A Si atom (bonded to 3 O at 1.62 to 1.64 Å and 1 Si at 2.41 Å; 0.2 Å into the Si from the interface) in a stack of (001)Si/SiO2 structure (model no. 2) was studied in r²SCAN ΔSCF on HSE06 geometries (remark: atoms' shifts narrowly missed their lab check; one small model of the interface; the frozen core made Si's shifts 12% too large in test molecules), where its Si 2p core-electron binding energy shift (ΔCEBE), with the average inside the silicon set to zero equals 2.73 eV.